Calculated properties

Q: What does PBE+U give for Ba4VRuO8 (barium vanadium ruthenium oxide) (P4/mmm, No. 123)?
A: The a-axis lattice constant is 4.037 angstrom and the unit cell dimension c is 13.31 angstrom.

Experimentally, AlPO4 (phase not stated) has a density of 2.56 g/cm³ (specific gravity).
Task: estimate the DFT (PBEsol) result for aluminum orthophosphate (I-4, No. 82).
Answer: a-axis lattice constant 5.050 angstrom, unit cell dimension c 7.417 angstrom, mass density 2.141 g/cm^3 and average distance from each atom to its closest neighbor 1.568 angstrom

Task: estimate the DFT (PBEsol) result for intermetallic AuCu6 (R-3m, No. 166) (-1% uniaxial strain along [0001]).
Answer: a-axis lattice constant 2.639 angstrom, unit cell dimension c 42.96 angstrom, mass density 11.12 g/cm^3, average distance from each atom to its closest neighbor 2.504 angstrom, d_min(Au–first shell) 2.639 angstrom and first-shell Au bond distance (max.) 2.719 angstrom

Q: What does DFT-LDA give for NbNiSi (F-43m)?
A: The a-axis lattice constant is 5.568 angstrom, the mass density is 6.914 g/cm^3, the average distance from each atom to its closest neighbor is 2.411 angstrom, the d_min(Si–first shell) is 2.411 angstrom and the first-shell Si bond distance (max.) is 2.411 angstrom.

Task: estimate the DFT (r2SCAN) result for Ba2BiNbO6 (barium bismuth niobium oxide) (P4/mmm, No. 123) (at 7.5 GPa).
Answer: a-axis lattice constant 4.221 angstrom, unit cell dimension c 8.417 angstrom, mass density 7.447 g/cm^3 and average distance from each atom to its closest neighbor 2.221 angstrom

Task: estimate the DFT (PBEsol) result for V3PdCu3Mg (P4mm) (+2.4% biaxial strain in the (001) plane).
Answer: a-axis lattice constant 3.856 angstrom, unit cell dimension c 7.218 angstrom, mass density 7.336 g/cm^3, average distance from each atom to its closest neighbor 2.562 angstrom, d_min(Mg–first shell) 2.562 angstrom and first-shell Mg bond distance (max.) 2.782 angstrom

Task: estimate the DFT (PBE) result for intermetallic Sm10FeCd3 (P63/mmc, No. 194).
Answer: a-axis lattice constant 9.783 angstrom and unit cell dimension c 9.976 angstrom

Q: What does DFT (PBE) give for InGaAlN3 (indium gallium aluminum nitride) (P3m1, No. 156)?
A: The a-axis lattice constant is 3.301 angstrom, the unit cell dimension c is 16.22 angstrom, the mass density is 5.499 g/cm^3 and the average distance from each atom to its closest neighbor is 1.964 angstrom.

Task: estimate the DFT (r2SCAN) result for Hf7CN6 (R-3m, No. 166) (-1% biaxial strain in the (0001) plane).
Answer: a-axis lattice constant 3.171 angstrom, unit cell dimension c 55.37 angstrom, mass density 13.90 g/cm^3, average distance from each atom to its closest neighbor 2.247 angstrom, d_min(Hf–first shell) 2.243 angstrom and first-shell Hf bond distance (max.) 2.297 angstrom

Q: What does DFT (PBEsol) give for CrMoN2 (Cm) (-1.2% biaxial strain in the (100) plane)?
A: The a-axis lattice constant is 9.721 angstrom, the b-axis lattice constant is 5.464 angstrom, the unit cell dimension c is 5.308 angstrom, the mass density is 8.292 g/cm^3 and the out-of-plane strain ε_⊥ for the (100) orientation is 1.223 %.

Q: What does DFT (PBEsol) give for NaScO2 (I41/amd) (at 1.5 GPa)?
A: The a-axis lattice constant is 4.374 angstrom, the unit cell dimension c is 9.291 angstrom, the mass density is 3.735 g/cm^3, the average distance from each atom to its closest neighbor is 2.110 angstrom, the d_min(O–first shell) is 2.080 angstrom and the first-shell O bond distance (max.) is 2.200 angstrom.

As measured, Hf2Au (I4/mmm) has a = 3.231, c = 11.606 Å (C11b).
Task: estimate the DFT (PBE) result for Hf2Au (I4/mmm).
Answer: a-axis lattice constant 3.246 angstrom, unit cell dimension c 11.70 angstrom, mass density 14.93 g/cm^3, average distance from each atom to its closest neighbor 2.979 angstrom, d_min(Au–first shell) 2.979 angstrom and first-shell Au bond distance (max.) 3.246 angstrom

Q: What does DFT (r2SCAN) give for SnCsCl2Br perovskite (P4/mmm, No. 123)?
A: The a-axis lattice constant is 5.569 angstrom, the unit cell dimension c is 5.860 angstrom, the mass density is 3.677 g/cm^3, the average distance from each atom to its closest neighbor is 3.044 angstrom, the d_min(Br–first shell) is 2.930 angstrom and the first-shell Br bond distance (max.) is 2.930 angstrom.

Task: estimate the PBE+D3(BJ) result for ZrPtSe4 (zirconium platinum selenide) (P2/m, No. 10).
Answer: a-axis lattice constant 5.891 angstrom, b-axis lattice constant 3.753 angstrom, unit cell dimension c 6.038 angstrom, mass density 7.500 g/cm^3, average distance from each atom to its closest neighbor 2.583 angstrom and ∠(a, c) of the conventional cell 92.98 °

Task: estimate the DFT (r2SCAN) result for intermetallic CoCuSn2 (P-3m1, No. 164).
Answer: a-axis lattice constant 3.998 angstrom, unit cell dimension c 5.087 angstrom, mass density 8.489 g/cm^3, average distance from each atom to its closest neighbor 2.562 angstrom, d_min(Co–first shell) 2.543 angstrom and first-shell Co bond distance (max.) 2.581 angstrom

Task: estimate the PBE+D3(BJ) result for Ga5Te3S2 (I4/mmm) (at 1 GPa).
Answer: a-axis lattice constant 3.949 angstrom, unit cell dimension c 28.08 angstrom, mass density 6.035 g/cm^3, average distance from each atom to its closest neighbor 2.642 angstrom, d_min(Te–first shell) 2.792 angstrom and first-shell Te bond distance (max.) 2.834 angstrom